DFT results

## polar Pca2₁ HfO2 with cation-site V and anion-site N fractions of 3.12% and 1.56% respectively, no applied stress, random alloy modelled by one Hf31VO63N SQS, single-domain, axis convention: 1 the longest axis, 3 parallel to P on the fluorite-referenced branch
DFT (LDA) results
remark: not checked against measurements
piezoelectric tensor element e33: -1.67 C m⁻²
piezoelectric tensor element e31: -1.78 C m⁻²
piezoelectric tensor element e32: -1.63 C m⁻²
piezoelectric tensor element e15: -0.30 C m⁻²
piezoelectric tensor element e24: 0.70 C m⁻²

## wurtzite ZnO with Mg on 33.3% of the cation sites, (0001) film at -2% biaxial strain, one quasi-random Zn32Mg16O48 cell, single domain
r²SCAN+rVV10 results
remark: not checked against measurements
piezoelectric tensor element e33: 1.15 C m⁻²
piezoelectric tensor element e31: -0.74 C m⁻²
piezoelectric tensor element e15: -0.58 C m⁻²
effective e31 of a clamped film: -1.29 C m⁻²